DFT results

Within HSE06+D3, Li$_4$NbS$_2$Cl$_3$ (No. 187) is found to have a calculated E$_g$ (direct) of 1.84 eV, a mass density of 3.26 g/cm³ and an energy relative to competing phases of 24 meV per atom.
Within r2SCAN meta-GGA, Tl2PdCl6 (Fm-3m) is found to have a calculated E$_g$ (direct) of 1.22 eV.
LiBiCu$_2$F$_8$ (No. 97) was studied in r2SCAN meta-GGA, where its calculated E$_g$ (direct) equals 2.24 eV.
Within GGA-PBE, LuYCl6 (C2) is found to have a calculated E$_g$ (direct) of 5.13 eV.
MgSnP$_2$ (No. 115) was studied in r²SCANh, where its calculated E$_g$ (direct) equals 1.49 eV and its mass density equals 3.44 g/cm³.
Within HSE06 hybrid DFT, TlLaO$_3$ (No. 11) is found to have a calculated E$_g$ (direct) of 2.54 eV and a mass density of 8.28 g/cm³.
Within HSE06 hybrid DFT, NaBaPdH$_3$ (No. 194) is found to have a calculated E$_g$ (direct) of 2.76 eV.
Within HSE06 hybrid DFT, CsCd$_2$ScTe$_4$ (No. 156) is found to have a calculated E$_g$ (direct) of 2.05 eV.